According to SevenNet-l3i5 (machine-learned potential), rhombohedral BaGa$_2$GeO$_6$ [R$\bar{3}$] has an elastic constant C44 of 20.99 GPa, a Poisson's ratio (Hill average) of 0.310, a longitudinal speed of sound in a polycrystal of 5.545 km/s, a transverse speed of sound in a polycrystal of 2.909 km/s and an elastic Debye temperature of 397.5 K.

According to SevenNet-l3i5 (machine-learned potential), tetragonal Fe$_7$Mn$_3$Ni$_2$Pd$_2$ [P4mm] has an elastic constant C44 of 100.2 GPa, a Poisson's ratio (Hill average) of 0.341, a longitudinal speed of sound in a polycrystal of 5.444 km/s, a transverse speed of sound in a polycrystal of 2.675 km/s and an elastic Debye temperature of 393.8 K.

According to SevenNet-l3i5 (machine-learned potential), tetragonal Ba$_2$O$_6$SnTa [P4/mmm] has an elastic constant C44 of 69.18 GPa, a Poisson's ratio (Hill average) of 0.197, a longitudinal speed of sound in a polycrystal of 5.225 km/s, a transverse speed of sound in a polycrystal of 3.209 km/s and an elastic Debye temperature of 430.0 K.

According to SevenNet-0 (machine-learned potential), tetragonal F$_2$I$_2$MgRb$_2$ [I4/mmm] has an elastic constant C44 of 3.90 GPa and a Poisson's ratio (Hill average) of 0.275.

According to MACE-MPA-0 (machine-learned potential), FeNiZn4Cd2 [P4/mmm] has an elastic constant C44 of 48.31 GPa, a Poisson's ratio (Hill average) of 0.331, a longitudinal speed of sound in a polycrystal of 4.209 km/s, a transverse speed of sound in a polycrystal of 2.115 km/s and an elastic Debye temperature of 285.9 K.

According to PET-OMat-S (machine-learned potential), hexagonal Mo$_2$NZn [P6$_3$/mmc] has an elastic constant C44 of 97.76 GPa, a Poisson's ratio (Hill average) of 0.342, a longitudinal speed of sound in a polycrystal of 5.798 km/s, a transverse speed of sound in a polycrystal of 2.842 km/s and an elastic Debye temperature of 406.2 K.

According to PET-OMat-S (machine-learned potential), hexagonal Nb$_4$Zn$_3$ [P6/mmm] has an elastic constant C44 of 70.41 GPa, a Poisson's ratio (Hill average) of 0.275, a longitudinal speed of sound in a polycrystal of 5.487 km/s, a transverse speed of sound in a polycrystal of 3.057 km/s and an elastic Debye temperature of 397.8 K.

According to PET-MAD-S 1.6+D3(BJ) (machine-learned potential), InSCl [R3m] has an elastic constant C44 of 4.49 GPa and a Poisson's ratio (Hill average) of 0.340.

According to SevenNet-l3i5+D3(BJ) (machine-learned potential), Hf3GeO8 [I-42m] has an elastic constant C44 of 7.31 GPa and a Poisson's ratio (Hill average) of 0.424.

According to DFT-r2SCAN, cubic KRbSZn [F$\bar{4}$3m] has an elastic constant C44 of 11.18 GPa, a Poisson's ratio (Hill average) of 0.292, a longitudinal speed of sound in a polycrystal of 3.250 km/s, a transverse speed of sound in a polycrystal of 1.761 km/s and an elastic Debye temperature of 187.8 K.

According to MACE-MPA-0 (machine-learned potential), Sc3CuGa3Ge2 [P-62m] has an elastic constant C44 of 66.21 GPa, a Poisson's ratio (Hill average) of 0.290, a longitudinal speed of sound in a polycrystal of 5.158 km/s, a transverse speed of sound in a polycrystal of 2.804 km/s and an elastic Debye temperature of 360.1 K.

According to MACE-MPA-0 (machine-learned potential), IrCo4Rh2 [R3m] has an elastic constant C44 of 108.0 GPa, a Poisson's ratio (Hill average) of 0.281, a longitudinal speed of sound in a polycrystal of 5.954 km/s, a transverse speed of sound in a polycrystal of 3.283 km/s and an elastic Debye temperature of 466.6 K.

According to PET-OMat-S (machine-learned potential), Hf3TiFe8 [R3m] has an elastic constant C44 of 61.67 GPa, a Poisson's ratio (Hill average) of 0.255, a longitudinal speed of sound in a polycrystal of 4.417 km/s, a transverse speed of sound in a polycrystal of 2.535 km/s and an elastic Debye temperature of 350.3 K.

At the MACE-MPA-0 (machine-learned potential) level, trigonal C$_6$Si$_2$V$_3$W [P3m1] shows an elastic constant C44 of 46.43 GPa, a Poisson's ratio (Hill average) of 0.346, a longitudinal speed of sound in a polycrystal of 6.795 km/s, a transverse speed of sound in a polycrystal of 3.296 km/s and an elastic Debye temperature of 489.9 K.

At the PET-OMat-S (machine-learned potential) level, rhombohedral AlInN$_5$Y$_3$ [R3m] shows an elastic constant C44 of 77.09 GPa, a Poisson's ratio (Hill average) of 0.306, a longitudinal speed of sound in a polycrystal of 6.531 km/s, a transverse speed of sound in a polycrystal of 3.452 km/s and an elastic Debye temperature of 487.2 K.

According to DFT-HSE06, cubic NbRu$_2$Zn [Fm$\bar{3}$m] (on the lattice of WRu2Zn) has an elastic constant C44 of 130.1 GPa, a Poisson's ratio (Hill average) of 0.328, a longitudinal speed of sound in a polycrystal of 6.288 km/s, a transverse speed of sound in a polycrystal of 3.185 km/s and an elastic Debye temperature of 441.9 K.

According to PET-OMat-S (machine-learned potential), tetragonal CsFe$_2$P$_2$ [I4/mmm] (on the lattice of CsFe2As2) has an elastic constant C44 of 20.93 GPa, a Poisson's ratio (Hill average) of 0.133, a longitudinal speed of sound in a polycrystal of 3.831 km/s, a transverse speed of sound in a polycrystal of 2.492 km/s and an elastic Debye temperature of 288.7 K.

At the MACE-MPA-0 (machine-learned potential) level, Zr2GeC MAX phase [P63/mmc] shows an elastic constant C44 of 95.93 GPa, a Poisson's ratio (Hill average) of 0.263, a longitudinal speed of sound in a polycrystal of 6.293 km/s, a transverse speed of sound in a polycrystal of 3.568 km/s and an elastic Debye temperature of 464.1 K.

At the PET-OMat-S (machine-learned potential) level, hexagonal Au$_2$Pd$_3$Y$_3$ [P$\bar{6}$2m] shows an elastic constant C44 of 36.69 GPa, a Poisson's ratio (Hill average) of 0.375, a longitudinal speed of sound in a polycrystal of 3.661 km/s, a transverse speed of sound in a polycrystal of 1.638 km/s and an elastic Debye temperature of 198.2 K.

At the PET-OMat-S (machine-learned potential) level, tetragonal Ag$_8$Ga [I4/mmm] shows an elastic constant C44 of 30.73 GPa, a Poisson's ratio (Hill average) of 0.392, a longitudinal speed of sound in a polycrystal of 3.376 km/s, a transverse speed of sound in a polycrystal of 1.425 km/s and an elastic Debye temperature of 184.1 K.

According to PET-OMAD-S (machine-learned potential), V3W4 [R-3] has an elastic constant C44 of 80.64 GPa, a Poisson's ratio (Hill average) of 0.361, a longitudinal speed of sound in a polycrystal of 4.853 km/s, a transverse speed of sound in a polycrystal of 2.261 km/s and an elastic Debye temperature of 311.1 K.

According to MACE-MPA-0 (machine-learned potential), tetragonal Hf$_4$Mn [I4/m] has an elastic constant C44 of 40.70 GPa, a Poisson's ratio (Hill average) of 0.352, a longitudinal speed of sound in a polycrystal of 3.673 km/s, a transverse speed of sound in a polycrystal of 1.757 km/s and an elastic Debye temperature of 218.6 K.

According to SevenNet-0 (machine-learned potential), rhombohedral AlAuSe$_2$ [R3m] has an elastic constant C44 of 3.86 GPa, a Poisson's ratio (Hill average) of 0.392, a longitudinal speed of sound in a polycrystal of 2.656 km/s, a transverse speed of sound in a polycrystal of 1.119 km/s and an elastic Debye temperature of 126.0 K.

According to PET-OMat-S (machine-learned potential), TiNbGaC [P-6m2] has an elastic constant C44 of 114.0 GPa, a Poisson's ratio (Hill average) of 0.230, a longitudinal speed of sound in a polycrystal of 6.622 km/s, a transverse speed of sound in a polycrystal of 3.922 km/s and an elastic Debye temperature of 533.4 K.

According to PET-OMAD-S (machine-learned potential), trigonal Al$_2$B$_2$NP$_3$ [P3m1] has an elastic constant C44 of 72.27 GPa, a Poisson's ratio (Hill average) of 0.258, a Vickers hardness (empirical estimate) of 11.59 GPa, a longitudinal speed of sound in a polycrystal of 9.027 km/s, a transverse speed of sound in a polycrystal of 5.156 km/s and an elastic Debye temperature of 723.2 K.

According to SevenNet-l3i5 (machine-learned potential), tetragonal Ir$_2$P$_2$Y [P4/nmm] has an elastic constant C44 of 49.86 GPa, a Poisson's ratio (Hill average) of 0.382, a longitudinal speed of sound in a polycrystal of 4.741 km/s, a transverse speed of sound in a polycrystal of 2.071 km/s and an elastic Debye temperature of 274.6 K.

At the PET-OMat-S (machine-learned potential) level, tetragonal Co$_4$Ga$_3$Nb [I4/mmm] shows an elastic constant C44 of 95.13 GPa, a Poisson's ratio (Hill average) of 0.308, a longitudinal speed of sound in a polycrystal of 5.449 km/s, a transverse speed of sound in a polycrystal of 2.869 km/s and an elastic Debye temperature of 409.3 K.

At the SevenNet-0 (machine-learned potential) level, tetragonal CsI$_3$Li$_2$ [P$\bar{4}$m2] shows an elastic constant C44 of 6.70 GPa, a Poisson's ratio (Hill average) of 0.282, a longitudinal speed of sound in a polycrystal of 2.254 km/s, a transverse speed of sound in a polycrystal of 1.242 km/s and an elastic Debye temperature of 121.2 K.

At the PET-OMat-S (machine-learned potential) level, tetragonal AuCaGa$_3$ [I4mm] shows an elastic constant C44 of 23.05 GPa, a Poisson's ratio (Hill average) of 0.366, a longitudinal speed of sound in a polycrystal of 3.308 km/s, a transverse speed of sound in a polycrystal of 1.522 km/s and an elastic Debye temperature of 186.4 K.

According to PET-OMat-S (machine-learned potential), trigonal Hg$_5$Se$_5$TeZn [P3] has an elastic constant C44 of 12.67 GPa, a Poisson's ratio (Hill average) of 0.345, a longitudinal speed of sound in a polycrystal of 2.894 km/s, a transverse speed of sound in a polycrystal of 1.408 km/s and an elastic Debye temperature of 150.8 K.

According to PET-OMat-S (machine-learned potential), tetragonal Cu$_4$Ni [I4/mmm] has an elastic constant C44 of 90.96 GPa, a Poisson's ratio (Hill average) of 0.336, a longitudinal speed of sound in a polycrystal of 5.068 km/s, a transverse speed of sound in a polycrystal of 2.521 km/s and an elastic Debye temperature of 372.8 K.

According to PET-MAD-S 1.6 (machine-learned potential), hexagonal Ag$_3$Nb$_4$ [P6/mmm] (on the lattice of Nb4Cu3) has an elastic constant C44 of 52.69 GPa, a Poisson's ratio (Hill average) of 0.351, a longitudinal speed of sound in a polycrystal of 5.225 km/s, a transverse speed of sound in a polycrystal of 2.501 km/s and an elastic Debye temperature of 337.3 K.